Crystal  Functional  Interface distance d$_{int}$ [Å]
Ir(001) on Al2O3(100) (β-gallia structure)  r2SCAN+rVV10  2.37
Au(111)/Ca-ended orthorhombic perovskite-structured CaSnO$_3$(010) stack  r2SCAN+rVV10  2.63
Ta(110)/matlockite-structured LaOCl(001) stack  r2SCAN+rVV10  2.01
Ag(001)/orthorhombic perovskite-structured LaScO$_3$(100) stack  r2SCAN+rVV10  2.27